First-principles data

H/W(110) at a coverage of 10.6 atoms/nm², recoil ejection of W from the surface, one trajectory following a 11.64 eV push of W directly away from the surface along its normal, 10 W-W and 3 W-H bonds holding it, 1.06 Å beneath the uppermost atom, 0.85 nm² cell at 0 K; r2SCAN molecular dynamics; sphere-integrated magnetic moment on the W after 161.51 fs 4.38 Bohr magnetons; sphere-integrated magnetic moment on the W after 208.18 fs 4.49 Bohr magnetons; sphere-integrated magnetic moment on the W after 261.05 fs 4.54 Bohr magnetons